Computed values

ωB97M-V//r²SCAN+rVV10 gives the reaction O-H* + Hf(NEtMe)4 → O-Hf(NEtMe)3* + HNEtMe (Hf(NEtMe)4 = tetrakis(ethylmethylamido)hafnium) at a full inhibitor layer of bis(dimethylamino)dimethylsilane (bound by SiMe2(NMe2)2 + H* → SiC4H12N* + C2H7N; 1.7 per nm²) on non-crystalline HfO2 with 6.7 surface OH groups per square nanometer (surface cell area 1.19 nm²) (remark: not checked against measurements; a surface atom is drawn up, over an unknown barrier; one patch of a glass that a learned potential made) an E(adsorbed products) − E(separated reactants) of -0.55 eV and a reaction energy from the separated reactants to the separated products of 0.13 eV.